DFT results

* C₃S₈ (space group #2): HSEsol theoretical minimum vertical band gap 2.684 eV, harmonic mean of the directional hole effective masses 1.818 m0
* Ti₂VMo₂ (space group #166), under an applied pressure of 6 GPa: HSE12s N(E) within ~0.2 eV of EF 0.987 states/eV per atom
* WFe₃ (space group #123): BEEF-vdW total magnetic moment per atom 1.53 Bohr magnetons per atom
* GeGaPSe (space group P3m1): BLYP+D3 Hill-averaged shear modulus GH 24.68 GPa, E_VRH 60.34 GPa, single-crystal elastic constant C11 100.1 GPa, single-crystal elastic constant C12 17.53 GPa, single-crystal elastic constant C13 19.19 GPa, single-crystal elastic constant C33 40.90 GPa